PBEsol predicts that AgCu₇PbN₃ [Cm] (long dopant–dopant distance) (remark: doubtful: the cells may differ in a second way, such as a distortion that only some of them made, so their differences needn't come from the stated change) has a minimum distance between the two lead atoms of 4.831 Å.